{"formula": "ScHf2ZrN", "sg": "Cmcm, No. 63", "xc": "PBEsol", "mean distance from Hf to its 2 nearest neighbours [Å]": 2.168}
{"formula": "(010) TiSi surface", "sg": "Cmmm, No. 65", "case": "10.5 Å film", "xc": "LDA", "work function [eV]": 3.9}